DFT results

Task: estimate the DFT-r2SCAN result for vacancy-mediated Sn diffusion in TaN (tantalum nitride) (P-62m, No. 189) (on Ta's site, paired with a vacancy of Ta) (remark: this method missed its lab check; may not be converged with the cell's size).
Answer: activation energy of diffusion at a fixed vacancy concentration 4.86 eV

Q: What does optB88-vdW//rev-vdW-DF2 give for the surface reaction SiBr3N(CH3)2(a) → N(CH3)2(a) + SiBr3(a) on ZrSi2(021) terminated by Si (cell with c < a < b) (remark: not checked against measurements)?
A: The ΔE_rxn (species adsorbed separately) is -1.28 eV.

Q: What does RPBE give for a single Hf adatom at a B step (with a triangular microfacet) of Pt(111) (remark: the adatom is metastable, as it's lower once it enters or rearranges the surface)?
A: The energy change on moving from the terrace to the foot of the step is -1.016 eV.

Q: What does LAK on r²SCAN geometries give for a Zn atom (bonded to 4 O; 3.62 Å from the defect) (the lower in coupling of 2 such) at interstitial H (charge -1; as H on metal; nearest metals Zn at 1.7 Å, Zn at 1.7 Å, Zn at 2.6 Å, Zn at 2.7 Å and Zn at 2.9 Å) in amorphous indium-zinc oxide (1:2 In:Zn) (remark: such values missed their lab check; a learned potential made the glass; usually not the lowest form at this charge; includes a lasting rearrangement of the glass)?
A: The ⁶⁷Zn quadrupolar coupling constant C_Q is -11.4 MHz.

Q: What does RPBE on r²SCAN geometries give for vacancy-mediated Ir diffusion in RuSi (ruthenium monosilicide) (Pm-3m, No. 221) (on Si's site, paired with a vacancy of Si) (remark: the same calculation in r2SCAN missed its lab check; an upper bound)?
A: The activation energy of diffusion at a fixed vacancy concentration is 1.52 eV.

Q: What does DFT-PBEsol give for P21/c monoclinic Hf0.5Zr0.5O2 with 6.25% La and 6.25% Gd cation-site substitution and 3.12% compensating O-site vacancies (stress-free, one quasi-random Hf14Zr14La2Gd2O62 cell) (remark: not checked against measurements)?
A: The average high-frequency dielectric constant ε_∞ is 5.05.

Q: What does DFT-r2SCAN give for Zr at the Ir(111)/3C-SiC(111) coincidence interface with Si-terminated SiC (one solute atom per 0.77 nm², matched at 4:3 surface cells, rotated by 30°, SiC strained by 1.9% and 1.9%) (remark: this method missed its lab check; an idealized interface, with no sites tried inside the SiC; the conductor would break within itself first)?
A: The Rice-Wang change in work of separation per solute atom, solute on the Ir fracture surface (negative if embrittling) is 0.27 eV and the W_sep(segregated) − W_sep(clean), solute on the Ir free surface is 0.06 J m⁻².

Q: What does r²SCAN-D4//ωB97X-D3(BJ) give for the gas-phase ion-pair formation e⁻ + AlMe2(NMe2) → AlMe2⁻ + NMe2⁺ (rearranged) + e⁻ (remark: not checked against measurements)?
A: The thermochemical onset at 0 K is 9.05 eV.

Task: estimate the DFT-r2SCAN result for an O atom (bonded to 2 Ga and 1 Zn; 3.74 Å from the defect) at interstitial H (charge -1; as a hydroxyl; nearest metals Ga at 2.4 Å, Zn at 2.5 Å, Ga at 2.8 Å, In at 2.8 Å and Zn at 3.0 Å) in amorphous In-Ga-Zn oxide (In:Ga:Zn = 1:4:1) (remark: not checked against measurements; a learned potential made the glass; metals trap two of the electrons, and in HSE06 such forms are almost never as stable as charge +1; without the cell's charged background, about 0.2 eV higher per unit of positive charge; with the core hole its sign may differ).
Answer: O 1s XPS binding energy shift (initial-state approximation) referenced to the mean of all O sites in the defect-free film -0.18 eV and O 1s binding energy shift in the initial-state approximation, relative to the same atom without the defect 0.00 eV

Q: What does ωB97M-V/C-PCM//B3LYP-D4 give for the reaction of the SiGe model cluster GeH2(OH)-SiH3 with HF2⁻ and NH4⁺ in water that breaks the Ge–Si bond (3 further explicit waters, etchant at 1 mol/L, its parts already together, direct path with no adduct) (remark: this method missed its lab check)?
A: The reactant-complex free energy at 25 °C, referenced to the free reactants is 25.2 kJ/mol, the ΔG‡ relative to separated reactants (Ge-F forming, Ge-Si breaking, H transfer, 25 °C) is 153.3 kJ/mol and the product-complex free energy at 25 °C, referenced to the free reactants is -17.3 kJ/mol.

Q: What does DFT-HSE06 give for the Si-H pair (Si_N–H_i) in β-silicon nitride (on the N site with 3 Si neighbours at a mean 1.74 Å, net spin 0 μB at charge +2 and 1 μB at charge +1, in a metastable form at charge +2) (remark: one charge is never the lowest (negative U); the pair isn't bound at some charges)?
A: The mass-weighted atomic displacement between the relaxed +2 and +1 charge states is 2.90 amu^½ Å and the ΔR_max between charge states +2 and +1 is 0.37 angstrom.

Task: estimate the HSE06 ΔSCF on r²SCAN geometries result for Pt incorporated on the Ti sublattice in rutile titanium dioxide (charge -2, atom: O with 2 Ti at 1.89 Å and 1 Pt at 2.05 Å, 2.1 Å from the defect) (remark: such values missed their lab check; the ground state's spin is unsure).
Answer: change in oxygen 1s binding energy from its perfect-crystal value 0.12 eV

Task: estimate the DFT-r2SCAN result for an interstitial Y atom in Ta4N5 (I4/m, No. 87) (remark: not checked against measurements).
Answer: solution energy of Y relative to bulk Y 0.09 eV

Q: What does rev-vdW-DF2//r²SCAN+rVV10 give for the reaction HBr(g) → HBr(surface, split or whole) on rearranged bare monoclinic ZrO2(001) after adsorption of 8.4 HBr/nm² (1.07 nm² cell) (remark: not checked against measurements; a rebuilt layer, which a real surface needn't reach)?
A: The average reaction energy from zero to this coverage is -1.24 eV and the mean reaction energy between 5.6 nm⁻² and this coverage is -0.85 eV.

Task: estimate the DFT-r2SCAN result for the Mg-vacancy pair (Mg_Al–V_O) in rhombohedral perovskite lanthanum aluminate (in its lowest form at each charge) (remark: not checked against measurements).
Answer: (0/-) charge transition level above the VBM 3.38 eV

Q: What does HSE06-D3(BJ)//r²SCAN+rVV10 give for the reaction Hf(OCH3)2* + 2 F* → Hf vacancy + HfF2(OCH3)2(g) at a top Hf atom (originally bonded to 6 F) on (-111)-oriented HfF4 surface (1.78 nm² cell) (remark: not checked against measurements; a state may be metastable)?
A: The energy to desorb the etch product is 3.28 eV.

Task: estimate the HSE06 on r²SCAN geometries result for an In atom (bonded to 6 O; 3.30 Å from the defect) at interstitial H (charge -1; as H on metal; nearest metals Ga at 1.6 Å, In at 1.9 Å, Zn at 2.7 Å, Zn at 3.0 Å and Ga at 3.2 Å) in a-InGaZnO (In:Ga:Zn = 2:1:3) (remark: such values missed their lab check, which had only other elements; a learned potential made the glass; usually not the lowest form at this charge).
Answer: ¹¹⁵In quadrupolar coupling constant C_Q 240 MHz

Q: What does DFT-PBEsol give for a Mn adatom on Rh(100) (remark: the same calculation in r2SCAN+rVV10 missed its lab check on metal adatoms)?
A: The adatom adsorption energy E_ads (gas-phase atom as zero, negative if bound) is -4.490 eV.

Task: estimate the DFT-HSE06 result for interstitial H near the interface of Al2O3 on cation-terminated In0.5Ga0.5As(001) (0.1 Å into the amorphous Al2O3 from interface 1, the upper cation-terminated (001) face of In0.5Ga0.5As against Al2O3, bonded to 1 O at charge +1, bonded to 1 O at charge -1) (remark: one site in one model; one charge is only metastable; the H stays a proton, with its electrons on the stack's own atoms; this method missed its lab check).
Answer: defect level (+1/-1) above E_V of a-Al2O3 3.36 eV, CTL (+1/-1) depth below the a-Al2O3 CBM 2.08 eV, Fermi level position above the In0.5Ga0.5As VBM where the stable charge state changes between 0 and -1 0.82 eV, trap depth below the In0.5Ga0.5As conduction band edge, 0/-1 transition -0.30 eV, defect level (0/-1) above E_V of a-Al2O3 3.18 eV and CTL (0/-1) depth below the a-Al2O3 CBM 2.26 eV

Task: estimate the r²SCAN+rVV10 result for an α-In2Se3-type monolayer of Al2Se2Te (Se-Al-Se-Al-Te from the bottom) (the polar form is the one with its fourfold metal below, uniform polarization reversal at fixed lattice, starting with the fourfold metal below and sixfold above, s is the path length over all atoms) (remark: not checked against measurements).
Answer: energy relative to the start at s = 4.67 Å 84.4 meV per 5-atom cell

Task: estimate the DD-PBE0 on HSE06 geometries result for the N-H pair (N_As–H_i) in zinc-blende gallium arsenide (F-43m, No. 216) (charge 0, spin 1/2, about C3v symmetry, nucleus: As with 4 Ga at 2.45 Å, 6.08 Å from the atom with the most spin, mean of 3 alike) (remark: the isotropic part lacks core polarization).
Answer: isotropic hyperfine coupling to arsenic-75 58.3 MHz and axial hyperfine interaction parameter b for ⁷⁵As (where A∥ = a + 2b) 6.27 MHz

Task: estimate the r²SCAN+rVV10 result for initially bare Cu2O(111), after replacing 0.8 O per nm² by 2 Cl each (1.24 nm² cell) (remark: a rebuilt layer, which a real surface needn't reach; its electronic state is in doubt).
Answer: average Bader charge, before surface modification, on surface Cu atoms that receive 1 added Cl 0.32 e, Q_Bader (mean, after modification) of surface Cu bonded to 1 added Cl 0.58 e, mean length of the intact back bonds to Cu, O before the modification (surface Cu bonded to 1 Cl of the added atoms) 2.348 Å and mean length of the intact back bonds to Cu, O after the modification (surface Cu bonded to 1 Cl of the added atoms) 2.468 Å

Q: What does DFT-r2SCAN give for a Zn atom (bonded to 3 O; to 4 O without the defect; 2.51 Å from the defect) at interstitial H (charge -1; as a hydroxyl; nearest metals Zn at 2.4 Å, Zn at 2.4 Å, Zn at 2.5 Å, In at 2.5 Å and In at 3.1 Å) in amorphous indium-zinc oxide (5:1 In:Zn) (remark: such values missed their lab check; a learned potential made the glass; metals trap two of the electrons, and in HSE06 such forms are almost never as stable as charge +1; includes a lasting rearrangement of the glass; the sign means little, as η is near 1)?
A: The ⁶⁷Zn quadrupolar coupling constant C_Q is 14.9 MHz and the electric field gradient asymmetry parameter is 0.90.

Task: estimate the HSE06 (relaxed in HSE06) result for a N2 molecule at an interstitial site in amorphous InGaZnO with an In:Ga:Zn ratio of 3:1:2 (at a site beside a void where it rests at charge 0 as an N2 molecule, with N bonded to no metal, and N bonded to no metal, Fermi level at the conduction band minimum, against N2 gas) (remark: a learned potential made the glass; not checked against measurements; without dispersion; one site in one model).
Answer: defect formation energy E^f[X^q] for q = 0 0.15 eV

Q: What does DFT-r2SCAN give for wurtzite-type AlN with yttrium substituted on 8.33% of the cation sites ((0001) film at 0% biaxial strain, one quasi-random Al44Y4N48 cell, lowest unconstrained path found for polarization reversal in 48 formula units) (remark: not checked against measurements)?
A: The activation barrier for ferroelectric switching is 71.2 meV per formula unit.

Q: What does DFT-HSE06 give for Zn incorporated on the Y sublattice in C-type yttrium oxide (charge +1, spin 1, on the Y site with 6 O at a mean 2.28 Å, about C2 symmetry, nucleus: Y with 6 O at 2.21 to 2.34 Å, 2.34 Å from the atom with the most spin, mean of 2 alike) (remark: a lower, rearranged state exists; the isotropic part lacks core polarization)?
A: The smallest-magnitude principal component of A(⁸⁹Y) is 2.85 MHz, the yttrium-89 principal hyperfine coupling of intermediate magnitude is 2.97 MHz and the yttrium-89 principal hyperfine coupling of greatest magnitude is 3.08 MHz.

Task: estimate the r²SCAN+rVV10//rev-vdW-DF2 result for CH3 adsorbed on the (0001) face of ruthenium with an existing adlayer of 2.5 acac/nm² (1.59 nm² cell, acac: acetylacetonate) (remark: the same calculation in rev-vdW-DF2 missed its lab check on clean surfaces).
Answer: ΔE_ads (negative for stable adsorption) -2.45 eV

Q: What does DFT-HSE06 give for the Ca-Li pair (Ca_Ga–Li_Ga) in β-gallium oxide (C2/m, No. 12) (charge 0, spin 1/2, on the Ga site with 4 O at a mean 1.84 Å and the Ga site with 6 O at a mean 2.00 Å, about C1 symmetry, nucleus: O with 1 O at 1.31 Å, 1 Li at 1.92 Å and 1 Ga at 2.00 Å, 1.31 Å from the atom with the most spin)?
A: The ¹⁷O HFC principal value A_ii (lowest in magnitude) is 33.5 MHz, the oxygen-17 hyperfine interaction tensor eigenvalue with the middle absolute value is 38.1 MHz, the ¹⁷O A-tensor eigenvalue of largest magnitude is -194 MHz and the core-polarization contribution to the ¹⁷O isotropic hyperfine coupling constant is 62.8 MHz.

Task: estimate the DFT-HSE06 result for a near-interface V_O plus H for SiO2 on Si(001) (interface model 3) (0.3 Å into the Si from interface 1) (remark: one site in one model; not checked against measurements).
Answer: passivation energy relative to H2 molecules (negative if exothermic) with the Fermi level at Si midgap 0.32 eV

Q: What does PBEsol ΔSCF on HSE06 geometries give for an N atom (bonded to 1 Al at 1.90 Å and 3 Ga at 1.94 to 1.98 Å; 3.2 Å from the defect's centre; 6.0 Å into the Al0.25Ga0.75N from the interface at the Ga face (0001) of GaN) at an N vacancy (charge +1; 6.1 Å into the Al0.25Ga0.75N from the interface at the Ga face (0001) of GaN) in a stack of commensurately strained Al0.25Ga0.75N on (0001) GaN (remark: atoms' shifts narrowly missed their lab check; one small model of the interface; the alloy is an ordered stand-in; includes this model's interface dipole)?
A: The ΔE_B(N 1s) with respect to the mean E_B inside the GaN without the defect is 0.26 eV, the initial-state contribution to the N 1s core-level shift relative to the mean line position inside defect-free GaN is 0.24 eV and the total N 1s BE shift minus its initial-state part (ref. mean line inside defect-free GaN) is 0.02 eV.

Q: What does DFT-HSE06 give for Co incorporated on the Hf sublattice in zircon-type hafnium silicate (charge -2, spin 3/2, about Cs symmetry, nucleus: Hf with 8 O at 2.04 to 2.33 Å, 3.5 Å from the atom with the most spin) (remark: hardly checked against measurements for such a metal; the isotropic part lacks core polarization)?
A: The smallest-magnitude principal value of the ¹⁷⁷Hf hyperfine tensor is -0.58 MHz, the intermediate-magnitude principal value of the ¹⁷⁷Hf hyperfine tensor is -0.74 MHz and the largest-magnitude principal value of the ¹⁷⁷Hf hyperfine tensor is -0.86 MHz.

Q: What does DFT-r2SCAN give for Si on La's site next to interstitial H in hexagonal La2O3 (P-3m1) (charge -2)?
A: The net Bader charge of one oxygen atom located 0.6 Å from the centre of the defect is -1.55 e, the net Bader charge of one lanthanum atom located 2.0 Å from the centre of the defect is 2.06 e, the net Bader charge of one lanthanum atom located 2.5 Å from the centre of the defect is 2.07 e, the net Bader charge of one lanthanum atom located 2.6 Å from the centre of the defect is 2.07 e, the net Bader charge of one oxygen atom located 2.7 Å from the centre of the defect is -1.56 e and the net Bader charge of one oxygen atom located 2.8 Å from the centre of the defect is -1.36 e.